- (OH + H)/Ge(100)-(2×1) (one pair per dimer, all OH on one side of the row), surface O atom (bonded to H and Ge, and to Al of the adsorbate; level with the adsorbate-free surface's top heavy atom) beside the adsorbed product of the step O-H* + AlCl3 → O-AlCl2* + HCl, at a coverage of 0.78/nm²: r2SCAN+rVV10 (remark: the product may have lower forms) bond distance R(O–H) 0.97 angstrom, bond distance R(O–Ge) 1.92 angstrom, interatomic distance of the O-Al bond (substrate to adsorbate) 1.87 angstrom
- amorphous Al2O3 with a surface OH density of 7.2 nm⁻², surface O atom (bonded to H and 2 Al, and to Zr of the adsorbate; donating an H bond to O; 1.2 Å below the adsorbate-free surface's top heavy atom) beside intact adsorbed Zr(NEtMe)4, at a coverage of 0.45/nm²: r2SCAN+rVV10 (remark: one small patch, and a learned potential made the glass; the surface is metastable, as it has a lower form; at best metastable, as a reacted form is lower; a bond of the surface opens) bond distance R(O–H) 1.00 angstrom, smallest bonded O–Al distance 1.92 angstrom, longest O-Al bond distance 1.97 angstrom, interatomic distance of the O-Zr bond (substrate to adsorbate) 2.57 angstrom, H-bond distance between its own H and the accepting O atom 1.69 angstrom
- hydroxylated bixbyite In2O3(111), with 3.4 bridging OH per nm², surface O atom (bonded to H and In, and to Ga of the adsorbate; 0.8 Å above the adsorbate-free surface's top heavy atom) beside the adsorbed product of the step O-H* + GaEt3 → O-GaEt2* + C2H6, coverage 0.56 per nm²: r2SCAN+rVV10 (remark: the product may have lower forms) bond distance R(O–H) 0.96 angstrom, bond distance R(O–In) 2.18 angstrom, interatomic distance of the O-Ga bond (substrate to adsorbate) 1.97 angstrom
- a-Si3N4 with 4.3 NH2/nm² and 4.3 NH/nm², O atom (in C11H20O2; bonded to H and C; donating an H bond to O) of reacted 2,2,6,6-tetramethyl-3,5-heptanedione (enol) (inserted into a surface Si-N bond), at a coverage of 0.43/nm²: r2SCAN+rVV10 (remark: one small patch, and a learned potential made the glass; the surface is metastable, as it has a lower form; other products may be lower) bond distance R(O–H) 0.98 angstrom, bond distance R(O–C) 1.36 angstrom, H-bond distance between its own H and the accepting O atom 1.71 angstrom, height z (z = 0 at the top heavy atom of the adsorbate-free surface) 1.1 angstrom
- hydroxylated monoclinic ZrO2(-111) surface (4.5 bridging OH/nm²), O atom (bonded to H and C, and to Zr of the surface; donating an H bond to O) of intact adsorbed BuOH, at a coverage of 0.75/nm²: r2SCAN+rVV10 (remark: a bond of the surface opens) bond distance R(O–H) 1.06 angstrom, bond distance R(O–C) 1.43 angstrom, adsorbate–surface O–Zr bond length 2.23 angstrom, H-bond distance between its own H and the accepting O atom 1.45 angstrom, height z (z = 0 at the top heavy atom of the adsorbate-free surface) 0.5 angstrom
- hydroxylated wurtzite ZnO(0001) (5.6 bridging OH/nm²), surface O atom (bonded to H and Zn, and to B of the adsorbate; donating an H bond to O; 0.6 Å above the adsorbate-free surface's top heavy atom) beside reacted B2H6 (rearranged), at a coverage of 0.92/nm²: r2SCAN+rVV10 (remark: the slab has an unscreened polarization field; other products may be lower) bond distance R(O–H) 1.07 angstrom, bond distance R(O–Zn) 2.00 angstrom, interatomic distance of the O-B bond (substrate to adsorbate) 1.42 angstrom, H-bond distance between its own H and the accepting O atom 1.42 angstrom
- α-cristobalite SiO2(101) with OSiMe3 and OH coverages of 2.4 and 2.4 nm⁻², surface O atom (bonded to H and Si, and to Ga of the adsorbate; 3.3 Å below the adsorbate-free surface's top heavy atom) beside intact adsorbed GaCl3, at a coverage of 0.61/nm²: r2SCAN+rVV10 (remark: one of several forms of this termination) bond distance R(O–H) 0.97 angstrom, bond distance R(O–Si) 1.69 angstrom, interatomic distance of the O-Ga bond (substrate to adsorbate) 2.01 angstrom
- hexagonal La2O3(0001) hydroxylated to 10.0 OH groups/nm², O atom (bonded to H and C, and to La of the surface; donating an H bond to O) of intact adsorbed HCOOH, at a coverage of 0.83/nm²: r2SCAN+rVV10 (remark: one of several forms of this termination; the surface is metastable, as it has a lower form; at best metastable, as a reacted form is lower; a bond of the surface opens) bond distance R(O–H) 0.99 angstrom, bond distance R(O–C) 1.45 angstrom, adsorbate–surface O–La bond length 2.64 angstrom, H-bond distance between its own H and the accepting O atom 1.73 angstrom, height z (z = 0 at the top heavy atom of the adsorbate-free surface) 0.7 angstrom
- amorphous InGaZnO4 with a surface OH density of 6.9 nm⁻², surface O atom (bonded to H, and to Hf of the adsorbate; accepting an H bond from O, donating an H bond to O; 1.5 Å below the adsorbate-free surface's top heavy atom) beside the adsorbed product of the step O-H* + O-Hf(NMe2)3* → (O)2Hf(NMe2)2* + HNMe2 (earlier: Hf(NMe2)4 binds at O-H and loses NMe2 as HNMe2), at a coverage of 0.86/nm²: r2SCAN+rVV10 (remark: one small patch, and a learned potential made the glass; the surface is metastable, as it has a lower form; the product may have lower forms) bond distance R(O–H) 0.97 angstrom, interatomic distance of the O-Hf bond (substrate to adsorbate) 2.01 angstrom, H-bond distance between its own H and the accepting O atom 1.88 angstrom, H-to-acceptor distance in the hydrogen bond received from oxygen 1.94 angstrom
- bare GaN (10-10) substrate, O atom (bonded to H and C; donating an H bond to N) of intact adsorbed acetylacetone (enol), at a coverage of 1.01/nm²: r2SCAN+rVV10 (remark: at best metastable, as a reacted form is lower) bond distance R(O–H) 1.01 angstrom, bond distance R(O–C) 1.39 angstrom, H-bond distance between its own H and the accepting N atom 1.71 angstrom, height z (z = 0 at the top heavy atom of the adsorbate-free surface) 1.9 angstrom
- hydroxylated monoclinic HfO2(-111) surface (2.3 terminal OH/nm², 2.3 bridging OH/nm²), surface O atom (bonded to H and Hf, and to Ti of the adsorbate; 0.1 Å above the adsorbate-free surface's top heavy atom) beside intact adsorbed TiF4, at a coverage of 0.76/nm²: r2SCAN+rVV10 bond distance R(O–H) 0.96 angstrom, bond distance R(O–Hf) 2.10 angstrom, interatomic distance of the O-Ti bond (substrate to adsorbate) 2.03 angstrom